rev-vdW-DF2 run on CHC* → C2* + H* on Mo(321) (remark: not checked against measurements) finished: surface reaction energy ΔE, each adsorbate in its own cell = -0.21 eV
PBE0-D3(BJ) run on gas-phase reaction PdMe2(tmeda) → PdMe2 + tmeda, tmeda: tetramethylethylenediamine (remark: not checked against measurements) finished: bond dissociation enthalpy, ΔH_298 = 167.2 kJ/mol, ΔS_rxn at 298 K and 1 bar = 207 J/(mol K)